V2SSe3 (P3m1) | r2SCAN meta-GGA (remark: doubtful: it includes the strain energy of another functional's geometry) | formation energy -0.86 eV per atom
Sr2Cr4O9F2 (C2/m) | PBE+U | formation energy -2.52 eV per atom
BaCaSn2O6 (P4/mmm) | DFT (PBE) | formation energy -2.10 eV per atom
CoNiPAs (Pmm2) | DFT-LDA (remark: doubtful: it includes the strain energy of another functional's geometry) | formation energy -0.40 eV per atom
CoMg (P-6m2) | DFT (PBEsol) | formation energy 0.34 eV per atom
CTi3O8 (P3m1) | SevenNet-l3i5 (machine-learned potential) | formation energy -2.43 eV per atom
TiNbSi4 (Amm2) | BLYP (remark: doubtful: it includes the strain energy of another functional's geometry) | formation energy -0.16 eV per atom
TaReAl10 (P312) | SCAN (remark: doubtful: it includes the strain energy of another functional's geometry) | formation energy -0.25 eV per atom
Mn2CoNi (Pmmm) | PET-OMat-S (machine-learned potential) | formation energy 0.00 eV per atom
Fe3Co2Mn (Cmmm) | MACE-MPA-0 (machine-learned potential) | formation energy 0.03 eV per atom
ZnCdV2O7 (C2), C2 order with 33% unlike pairs | DFT (PBEsol) | formation energy -2.02 eV per atom
ScAlN2 (I41/amd) | r2SCAN meta-GGA (remark: doubtful: it includes the strain energy of another functional's geometry) | formation energy -1.72 eV per atom
Ga2NAs (R3m) | DFT (PBE) | formation energy -0.16 eV per atom
ZrPtSi (F-43m) | DFT (PBE) | formation energy -1.02 eV per atom
AuAl5S8 (F-43m) | PET-OMat-S+D3(BJ) (machine-learned potential) | formation energy -1.04 eV per atom
Cu3MnF6 (R-3) | PBE+U | formation energy -1.89 eV per atom
Y3Se4, two-dimensional (2D) nanosheet | WC | formation energy -1.84 eV per atom
ZrTa2Ge2Si4 (C2) | DFT (PBEsol) (remark: doubtful: it includes the strain energy of another functional's geometry) | formation energy -0.53 eV per atom
KSr2AsCl2 (P-6m2) | PBE+D3(BJ) | formation energy -1.93 eV per atom
Ga4PN2Sb (I-42m) | PET-OMAD-S (machine-learned potential) | formation energy -0.07 eV per atom
BaMgTi2O6 (Pmm2) | DFT (PBE) | formation energy -2.96 eV per atom
BaPI (Cc) | DFT (PBEsol) | formation energy -0.81 eV per atom
zinc-blende SnC | r2SCAN+rVV10 | formation energy 0.68 eV per atom
PbBeS2 (I4/mcm) | DFT (PBE) | formation energy -0.56 eV per atom